Computed values

When Ta2CoB2 in Immm is calculated with mBEEF, the theoretical band gap is 0.00 eV.